formula & system & theory & remark & result \\
\hline
amorphous Al$_{23.6}$Si$_{18.5}$O$_{29}$N$_{29}$ & - & r2SCAN+rVV10 & a learned potential made the glass; this method failed its lab check; its conductivities tend to be low & vibrational thermal conductivity at 600 K in the Allen–Feldman model 1.70 W/m-K \\
amorphous germanium-selenium-sulfur (25 at.% Ge, 8 at.% Se and 67 at.% S) & - & r2SCAN+rVV10 & a learned potential made the glass & c$_{v}$ (harmonic, 100 K) 0.280 kJ/(kg K); c$_{v}$ (harmonic, 150 K) 0.366 kJ/(kg K); c$_{v}$ (harmonic, 200 K) 0.421 kJ/(kg K); c$_{v}$ (harmonic, 250 K) 0.456 kJ/(kg K); c$_{v}$ (harmonic, 300 K) 0.479 kJ/(kg K); c$_{v}$ (harmonic, 400 K) 0.504 kJ/(kg K) \\
amorphous Ta2O5 & Cu on Ta's site, mean over sites & HSE06 & this method failed its lab check; a learned potential made the glass; often metastable & (2-/-) charge transition level above the VBM 2.26 eV; (2-/-) charge transition level below the CBM 2.62 eV \\
amorphous (In$_{0.69}$Ga$_{0.21}$Al$_{0.1}$)$_{2}$O$_{3}$ & - & r2SCAN+rVV10 & a learned potential made the glass & c$_{v}$ (harmonic, 100 K) 0.177 kJ/(kg K); c$_{v}$ (harmonic, 150 K) 0.256 kJ/(kg K); c$_{v}$ (harmonic, 200 K) 0.318 kJ/(kg K); c$_{v}$ (harmonic, 250 K) 0.364 kJ/(kg K); c$_{v}$ (harmonic, 300 K) 0.398 kJ/(kg K); c$_{v}$ (harmonic, 400 K) 0.440 kJ/(kg K) \\
amorphous Bi40Ta12Te48 oxide & - & r2SCAN+rVV10 & a learned potential made the glass & c$_{v}$ (harmonic, 100 K) 0.153 kJ/(kg K); c$_{v}$ (harmonic, 150 K) 0.205 kJ/(kg K); c$_{v}$ (harmonic, 200 K) 0.243 kJ/(kg K); c$_{v}$ (harmonic, 250 K) 0.271 kJ/(kg K); c$_{v}$ (harmonic, 300 K) 0.291 kJ/(kg K); c$_{v}$ (harmonic, 400 K) 0.317 kJ/(kg K) \\
amorphous Al-Ti-Zr-Si-O (cation ratio Al:Ti:Zr:Si = 61:17:15:7) & - & r²SCAN & a learned potential made the glass & DC dielectric constant 12.150 \\
amorphous As38Si29Se33 & - & r2SCAN with HSE06's shift & a learned potential made the glass & n at 1550 nm 2.762 \\
amorphous Si$_{32.6}$Mg$_{3.6}$O$_{53.6}$N$_{10.2}$ & - & r2SCAN+rVV10 & a learned potential made the glass; this method failed its lab check; its conductivities tend to be low & vibrational thermal conductivity at 600 K in the Allen–Feldman model 1.28 W/m-K \\
amorphous antimony-selenium (57 at.% Sb and 43 at.% Se) & - & r2SCAN+rVV10 & a learned potential made the glass; this method failed its lab check; its conductivities tend to be low & vibrational thermal conductivity at 600 K in the Allen–Feldman model 0.178 W/m-K \\
amorphous silicon-nitrogen-oxygen (42 at.% Si, 53 at.% N and 5 at.% O, mass density 2.909 g cm⁻³) & - & r2SCAN+rVV10 & a learned potential made the glass & optical dielectric constant 4.01; relative permittivity ε$_{r}$ (static) 8.42 \\
amorphous germanium-antimony-sulfur (35 at.% Ge, 15 at.% Sb and 50 at.% S) & - & r2SCAN+rVV10 & a learned potential made the glass; this method failed its lab check; its conductivities tend to be low & k$_{AF}$ (T = 300 K) 0.200 W/m-K; thermal diffusivity D at T = 300 K 0.136 mm²/s \\
amorphous antimony-tellurium-selenium (36 at.% Sb, 42 at.% Te and 22 at.% Se) & - & r2SCAN+rVV10 & a learned potential made the glass & c$_{v}$ (harmonic, 100 K) 0.179 kJ/(kg K); c$_{v}$ (harmonic, 150 K) 0.198 kJ/(kg K); c$_{v}$ (harmonic, 200 K) 0.206 kJ/(kg K); c$_{v}$ (harmonic, 250 K) 0.210 kJ/(kg K); c$_{v}$ (harmonic, 300 K) 0.212 kJ/(kg K); c$_{v}$ (harmonic, 400 K) 0.214 kJ/(kg K) \\
amorphous Ta-Hf-Zr-O (cation ratio Ta:Hf:Zr = 54:25:21) & - & r2SCAN+rVV10 & a learned potential made the glass & optical dielectric constant 4.34; relative permittivity ε$_{r}$ (static) 21.0 \\
amorphous Si$_{26.7}$Ba$_{7.6}$La$_{3.8}$O$_{51.9}$N$_{9.9}$ & - & r2SCAN+rVV10 & a learned potential made the glass; this method failed its lab check; its conductivities tend to be low & vibrational thermal conductivity at 600 K in the Allen–Feldman model 0.798 W/m-K \\
amorphous Al-Si-Na-O (cation ratio Al:Si:Na = 73:15:12) & - & r2SCAN+rVV10 & a learned potential made the glass & density 2.920 g/cm3; elastic modulus 118.187 GPa; average number of nearest neighbors per cation 4.525; avg. bond length 1.877 Å; formation energy relative to the pure elements -3.088 eV per atom \\
amorphous ZTO (Zn:Sn = 54:46) & - & r2SCAN+rVV10 & a learned potential made the glass & density 6.24 g/cm3 \\
amorphous Si$_{36.4}$O$_{45.2}$N$_{18.4}$ & - & r2SCAN+rVV10 & a learned potential made the glass; the cells have voids & κ$_{min}$ (Cahill-Pohl, 300 K) 1.2 W/m-K; Cahill–Pohl κ$_{min}$ in the high-temperature limit 1.5 W/m-K; speed of sound (longitudinal) 7.20 km/s; transverse speed of sound 4.25 km/s \\
amorphous InGaZnO$_{4}$ & H substituting for O, arithmetic mean over sites & HSE06 & this method missed its lab check; a learned potential made the glass; only 1 of 6 sites gave a value & vertical charge transition level above the VBM, charge -1 to 0 1.46 eV; vertical (Franck–Condon) -1 → 0 transition level below the CBM 1.31 eV \\
amorphous Si59C33H8 at 2.323 g/cm³ & - & r2SCAN+rVV10 & a learned potential made the glass & elastic modulus 145.149 GPa; avg. bond length 2.041 Å; formation energy relative to the pure elements 0.245 eV per atom; pressure (−Tr(σ)/3) -4.264 GPa \\
amorphous SiC$_{0.613}$ (mass density 2.280 g cm⁻³) & - & r2SCAN+rVV10 & a learned potential made the glass & κ$_{min}$ (Cahill-Pohl, 300 K) 1.3 W/m-K; Cahill–Pohl κ$_{min}$ in the high-temperature limit 1.6 W/m-K; speed of sound (longitudinal) 8.19 km/s; transverse speed of sound 5.24 km/s \\
amorphous germanium-tellurium-selenium (37 at.% Ge, 38 at.% Te and 25 at.% Se) & - & r2SCAN with HSE06's shift & a learned potential made the glass & n at 1550 nm 3.621 \\
amorphous Si-Sr-Al-O (cation ratio Si:Sr:Al = 52:35:13) & - & r2SCAN+rVV10 & a learned potential made the glass & density 3.22 g/cm3 \\
amorphous Te$_{26.7}$O$_{60}$Li$_{13.3}$ & - & r2SCAN+rVV10 & a learned potential made the glass; this method failed its lab check; its conductivities tend to be low & vibrational thermal conductivity at 600 K in the Allen–Feldman model 0.589 W/m-K \\
amorphous B$_{0.5}$C$_{0.056}$N$_{0.444}$:H (10 at.% H, mass density 2.497 g cm⁻³) & - & r2SCAN+rVV10 & a learned potential made the glass & scalar pressure P 2.2 GPa \\